DFT results

[r²SCAN+U] LaCrSbO6 (C2, No. 5), element: Sb: field gradient Vzz at Sb = 8.88 10²¹ V/m², asymmetry η of the gradient at Sb = 0.20, quadrupole coupling of ¹²¹Sb = 116.5 MHz, frequency of ¹²¹Sb's highest NQR line = 34.7 MHz